interstitial H in the SiO2/Si(110) interface region, 3.4 Å into the Si from interface 2, bonded to 2 Si at charge +1, bonded to 1 Si at charge -1 / DFT (r2SCAN) (remark: one site in one model; its depth differs with its charge; the same calculation in HSE06 missed its lab check) / U_eff = E(q+1) + E(q−1) − 2E(q) at q = 0: 0.15 eV
gas-phase reaction GeCl3(NEtMe) → GeHCl3 + MeN=CHMe / PBE0-D3(BJ) (remark: not checked against measurements) / 298 K reaction enthalpy: 104.5 kJ mol⁻¹ / reaction entropy ΔSr (298 K, 1 bar): 166 J/(mol K)
amorphous SiO2 with 4.1 OH/nm², reaction [C4H12NSi]* + Mo(C6H6)2 → [C4H12NSi]Mo(C6H6)* + C6H6 at a full inhibitor layer of bis(dimethylamino)dimethylsilane (bound by SiMe2(NMe2)2 + H* → SiC4H12N* + C2H7N; 2.1 per nm²), 1.45 nm² cell, gas at 10 Pa / transition-state theory on HSE06-D3(BJ)//r2SCAN+rVV10 (remark: not checked against measurements; from a constrained structure, not a true saddle; one patch of a glass that a learned potential made; the slab has a lower form; with estimated vibrations) / Arrhenius activation energy of the surface reaction starting from the adsorbed state at 250 °C: 1.92 eV / base-10 logarithm of the unimolecular rate constant from the adsorbed state in s⁻¹ at 250 °C: -6.5
layered hexagonal ZnO, held flat, clamped to the wurtzite phase's (0001) plane at 0% biaxial strain / r2SCAN+rVV10 / average Bader charge of Zn: 1.31 e / average Bader charge of O: -1.31 e
La/P co-substituted rutile TiO2 (1 La and 1 P per 8 f.u., each replacing one Ti), lowest arrangement found, stress-free, space group P1 / DFT-PBEsol (remark: not checked against measurements; the rutile cell is partly reconstructed) / frequency of the lowest optical mode at Γ in the 24-atom cell without LO-TO splitting: 73 cm-1 / maximum zone-center optical frequency ω_max for the 24-atom cell excluding LO-TO splitting: 1096 cm-1
gaseous RhCp(NMe3), name: (cyclopentadienyl)(trimethylamine)rhodium / r2SCAN-D4//ωB97X-D3(BJ) (remark: not checked against measurements; a ground state's spin is unsure; the ion is at best metastable; a dipole-bound anion wouldn't show in this basis) / adiabatic electron affinity EA_ad: 0.08 eV
the reaction N2* → 2 N* on Al-terminated γ-TiAl(110) / harmonic transition-state theory on RPBE//rev-vdW-DF2 / log10(kf/s⁻¹) at 200 °C: 10.5 / log10(kf/s⁻¹) at 300 °C: 10.9 / log10(kf/s⁻¹) at 400 °C: 11.2 / log10 kb (s⁻¹ per site, unit coverages) at 300 °C: -13.5 / log10 of the reactive uptake coefficient per gas-surface collision at T = 300 °C: -3.7
wurtzite GaN with Lu on 16.7% of the cation sites, (0001) film at +2% biaxial strain, one quasi-random Ga40Lu8N48 cell / DFT (LDA) (remark: not checked against measurements) / k_t²: 9.6 %
two-atom system of uncharged Mn and Br in free space, lowest electronic state found, relative to the separate atoms / scalar-relativistic CCSD(T) (remark: not checked against measurements) / interaction energy at a separation of 0.4 Å: 2782.5 eV / interaction energy at a separation of 0.45 Å: 1952.0 eV / interaction energy at a separation of 0.5 Å: 1418.0 eV / interaction energy at a separation of 0.6 Å: 808.8 eV / interaction energy at a separation of 0.7 Å: 484.7 eV / interaction energy at a separation of 0.8 Å: 294.5 eV
amorphous Ga-Zn oxide (Ga:Zn = 5:1), O atom (bonded to 3 Ga; 3.48 Å from the defect) at interstitial H (charge -1; as a hydroxyl; nearest metals Zn at 2.4 Å, Ga at 2.4 Å, Ga at 2.9 Å, Ga at 3.1 Å and Ga at 3.6 Å) / LAK on r2SCAN geometries (remark: such values missed their lab check; a learned potential made the glass; metals trap two of the electrons, and in HSE06 such forms are almost never as stable as charge +1; includes a lasting rearrangement of the glass) / ¹⁷O QCC (C_Q): 4.87 MHz
Al-doped antipolar orthorhombic Pbca HfO2 with 6.25% Al on the cation sites and 1.56% charge-compensating O vacancies on the O sites, clamped to the polar phase's (001) plane at +2% biaxial strain, in its own lowest orientation, one quasi-random Hf30Al2O63 cell / DFT (LDA) (remark: not checked against measurements) / theoretical bandgap energy (counting any defect levels): 3.73 eV
bare Mo(110) versus amorphous Ta2O5 with 4.7 OH per nm², initial uptake of MoO2Cl2 after the inhibitor 3-hexyne (100 Pa; a layer with a one-molecule gap in each cell wherever it stays), precursor at 10 Pa / transition-state theory on rev-vdW-DF2//r2SCAN+rVV10 (no better than guessing on published processes) (remark: this method missed its lab check on sticking probabilities; first steps on ideal surfaces, not a film's selectivity; one patch of a glass that a learned potential made; the slab has a lower form; this approach missed its lab check on selectivity; uptake on Mo(110) may be too high; uptake on Ta2O5 may be too high) / log10 of the uptake rate ratio of Mo(110) to Ta2O5 at 250 °C: 0.0 / log10 of the uptake rate ratio of Mo(110) to Ta2O5 at 400 °C: 0.0 / log10 of the uptake rate ratio of Mo(110) to Ta2O5 at 550 °C: 0.3
HfF4 (amorphous), reaction Hf* + 4 F* + 3 SiI4(g) → Hf vacancy + HfFI3(g) + 3 SiFI3(g) at a top Hf atom (originally bonded to 6 F), 1.39 nm² cell / r2SCAN+rVV10 (remark: this method missed its lab check on which materials etch; one site of one small amorphous model) / ΔE_overall per atom removed: 2.26 eV
Ir(C2H5)(CO)3* + H* → Ir(CO)3* + C2H6* on Ir(111) / harmonic transition-state theory on r2SCAN+rVV10//rev-vdW-DF2 (remark: the same calculation in rev-vdW-DF2 missed its lab check on barriers; a ligand is bound by another atom than usual; the barrier may be far too high, as the path may not begin at the reactant's lowest pose; only an estimate, as no saddle converged) / log10 of the forward rate coefficient in s⁻¹ per surface site at 200 °C, for unit coverages of the reactants: -0.6 / log10 of the forward rate coefficient in s⁻¹ per surface site at 300 °C, for unit coverages of the reactants: 1.9 / log10 of the forward rate coefficient in s⁻¹ per surface site at 400 °C, for unit coverages of the reactants: 3.7
α-AlF3(01-12) at its fivefold-coordinated site, reaction Al(acac)2* + F* + Hacac(g) → Al(acac)3* + HF(g) at a top Al atom (originally bonded to 5 F), 1.92 nm² cell / rev-vdW-DF2//r2SCAN+rVV10 (remark: not checked against measurements; a state may be metastable) / reaction energy of ligand uptake: 1.35 eV
ZnGaInO4 (No. 10), Zn on the Ga site paired with N substituting for O (ZnGa–NO), Ga and Zn ordered in rows, charge +3, spin 1/2, on the O site with 1 Ga and 3 In at a mean 2.15 Å, about C1 symmetry, nucleus: O with 1 N at 1.34 Å, 1 Zn at 2.10 Å and 1 In at 2.32 Å, 1.34 Å from the atom with the most spin / hybrid DFT (HSE06) / integrated p spin density inside the atomic PAW sphere: 0.137 electrons
loss of one H atom from adsorbed NH2 to the surface, forming NH* and H*, on Al-terminated Al3Ta(110) / optB88-vdW//rev-vdW-DF2 (remark: the same calculation in rev-vdW-DF2 missed its lab check) / activation barrier relative to the adsorbed reactant: 1.48 eV
Sn-doped wurtzite Zn0.67Mg0.33O with Sn on 2.08% of cation sites and charge-compensating vacancies on 2.08% of cation sites, stress-free, one quasi-random Zn30Mg16SnO48 cell, single domain / DFT (LDA) (remark: the same calculation in r2SCAN+rVV10 missed its lab check; uncertain, as one strain is very soft; linear only in small strains; functionals disagree widely) / piezoelectric strain coefficient d33: 98.6 pm/V
monoclinic HfO2 (No. 14), Sn substituting for Hf (SnHf), in its lowest form at each charge / DFT (r2SCAN) (remark: not checked against measurements) / relaxation volume ΔV_rel of the 0 charge state: 0.4 Å3 / formation energy sensitivity to equibiaxial tensile strain in the (001) plane for the defect with charge 0, ∂E_form/∂ε: 21 meV/% / ∂E_form/∂ε for [100] uniaxial loading with free lateral relaxation, tensile strain positive, charge 0: -1 meV/%
amorphous ternary oxide containing indium and zinc in a mole ratio of 1 to 5, O atom (bonded to 1 In and 3 Zn; 2.93 Å from the defect) at an O vacancy (charge +2; the missing O was bonded to 4 Zn; nearest metals Zn at 1.7 Å, Zn at 2.1 Å, Zn at 2.9 Å, Zn at 2.9 Å and Zn at 3.0 Å) / LAK on r2SCAN geometries (remark: such values missed their lab check; a learned potential made the glass) / ¹⁷O QCC (C_Q): 1.65 MHz
an extra Ru atom in amorphous Si2N2O, charge 0, mean over cells / HSE06 on r2SCAN geometries (remark: not checked against measurements; a learned potential made the glass; the guest binds to a flaw of the glass in some cells) / barrier to diffuse 10 Å from its lowest-energy site: 2.95 eV
reaction Ru(EtCp)2(g) + SiCl4(g) + H2(g) → RuSi(s) + 2 cyclo[C(CHCH3)CHCHCHCH](g) + 4 HCl(g) / optB88-vdW//rev-vdW-DF2 (remark: this method missed its lab check, putting depositions too far uphill) / electronic energy change of the reaction, ΔE: 4.43 eV / ΔrG at 200 °C, pi = 1 bar for every gas: 1.69 eV / ΔrG at 300 °C, pi = 1 bar for every gas: 1.19 eV / ΔrG at 400 °C, pi = 1 bar for every gas: 0.68 eV
an isolated pair of neutral C and Cd atoms, lowest electronic state found, relative to the separate atoms / scalar-relativistic Hartree-Fock (remark: not checked against measurements) / interaction energy at a separation of 1 Å: 47.33 eV / interaction energy at a separation of 1.1 Å: 31.36 eV / interaction energy at a separation of 1.2 Å: 21.08 eV / interaction energy at a separation of 1.3 Å: 14.21 eV / interaction energy at a separation of 1.4 Å: 9.362 eV / interaction energy at a separation of 1.5 Å: 5.892 eV
Si(111):H (1 H per top Si) + 5.2 HF/nm², recoil ejection of SiF3 from the surface, kick along the outward normal to the group SiF3 as a whole, which has 1 Si-Si bond to the surface and whose Si lies 1.13 Å below the highest atom, 1.15 nm² cell at 0 K, one trajectory after a recoil of 6.271 eV / r2SCAN molecular dynamics / z(14.8 fs) − z(0) for SiF3: 0.55 Å / z(28.3 fs) − z(0) for SiF3: 1.03 Å / z(43.3 fs) − z(0) for SiF3: 1.51 Å / z(61.3 fs) − z(0) for SiF3: 2.02 Å / z(82.3 fs) − z(0) for SiF3: 2.52 Å / z(109.3 fs) − z(0) for SiF3: 3.01 Å
AlOF (amorphous), reaction Al(py)* + pyridine(g) → Al(py)2* (py = pyridine) at a top Al atom (originally bonded to 4 F and 2 O), in a rebuilt form of the surface, 1.39 nm² cell / HSE06-D3(BJ)//r2SCAN+rVV10 (remark: not checked against measurements; a state may be metastable; crowded by its periodic images; one site of one small amorphous model) / reaction energy of ligand uptake: 0.63 eV
amorphous ternary oxide containing indium and gallium in a mole ratio of 2 to 1, O atom (bonded to 2 In and 1 Ga at 1.91 to 2.19 Å), defect-free, quenched sample 1 / DFT (r2SCAN) (remark: such values missed their lab check; a learned potential made the glass) / ¹⁷O QCC (C_Q): 4.55 MHz / electric field gradient asymmetry parameter: 0.39
reactant complex of the gas-phase abstraction Ir(MeCp)(chd) + H → Ir(cyclo[C(CH2)CHCHCHCH])(chd) + H2, doublet; chd: 1,3-cyclohexadiene / PBE0-D3(BJ)//ωB97X-D3(BJ) (remark: not checked against measurements) / ΔH(298 K) relative to separated reactants: 2.5 kJ mol⁻¹
pristine TiN(100), reaction Ru(dmbd)(CO)3 → Ru(dmbd)(CO)2* + CO* (Ru(dmbd)(CO)3 = tricarbonyl(2,3-dimethylbutadiene)ruthenium) at a full inhibitor layer of aniline (bound by aniline → C6H6N* + ½ H2; 4.5 per nm²), less one molecule per cell,, 1.78 nm² cell, gas at 10 Pa / transition-state theory on r2SCAN+rVV10 (remark: not checked against measurements; with estimated vibrations) / Arrhenius activation energy of the surface reaction starting from the adsorbed state at 250 °C: 1.23 eV / log10 of the attempt frequency for reaction from the adsorbed state in s⁻¹ at 250 °C: 13.1 / base-10 logarithm of the unimolecular rate constant from the adsorbed state in s⁻¹ at 250 °C: 1.2 / log10(forward TOF / s⁻¹) at 250 °C, without the back reaction: -9.0
amorphous mixed oxide of indium, gallium and zinc in the atomic proportions 4:2:3, O atom (neighbours Zn at 1.86 Å (which has 4 O), Zn at 1.88 Å (4 O), In at 2.05 Å (5 O); 2.45 Å from the defect) at interstitial H (charge -1; as H on metal; nearest metals In at 1.9 Å, In at 2.1 Å, In at 3.0 Å, Zn at 3.3 Å and Ga at 3.6 Å) / HSE06 on r2SCAN geometries (remark: such values missed their lab check; a learned potential made the glass; usually not the lowest form at this charge) / ¹⁷O QCC (C_Q): 5.36 MHz / electric field gradient asymmetry parameter: 0.34
gaseous La(OH), name: hydroxolanthanum / ωB97M-V without VV10//ωB97X-D3(BJ) (remark: not checked against measurements) / average static electronic dipole polarizability: 27.6 Å3
phosphosilicate glass (PSG) with P:Si = 1:8 (Si32P4O74 model), reaction P-O + NH3 → P-NH2 + H-O of one molecule with one P-O bond, lowest found in a search over such bonds / r2SCAN on r2SCAN+rVV10 geometries (remark: the same calculation in r2SCAN+rVV10 missed its lab check on reaction energies; the glass is a bond-switching model) / energy of reaction from the separated gas molecule and glass, negative when energetically favored: -0.31 eV
the aqueous oxidation of the Ge-Ge bond of Ge(SiH3)2(OH)-GeH3 (a cluster model of SiGe) by peracetic acid, 3 further explicit waters, etchant at 1 mol/L, one-step oxidation / r2SCAN-D4/SMD//B3LYP-D4 (remark: this method missed its lab check; B3LYP-D4 and ωB97M-V disagree, so the saddle may be misplaced; ωB97M-V's barriers for Ge and SiGe are far above those from measured etch rates) / Gibbs energy of activation at 25 °C taken as the largest increase from the reactants or any preceding minimum: 74.4 kJ mol⁻¹ / base-10 logarithm of the per-bond Eyring rate in s⁻¹ at 25 °C and an etchant concentration of 1 mol L⁻¹: -0.2